crystal, case, functional, remark, "surface energy (mean of both faces, relative to the crystal and free HCl at 0 K) [J/m2]", energy relative to the bulk monoclinic (P21/c) phase and free HCl at 0 K [meV per cation], energy of the crystal that it was cut from relative to the bulk monoclinic (P21/c) phase [meV per cation], "energy change from the bare film (per HCl taken up, negative if favorable) [eV]"
isolated slab with 5 metal-atom layers built from bulk P42/nmc ZrO₂ in the (101) orientation, "hkl in the 3.6 × 3.6 × 5.2 Å cell setting, 1 HCl/45 Å² adsorbed on each face", r²SCAN+rVV10, not checked against measurements, 0.73, 267.2, 60.9, -2.083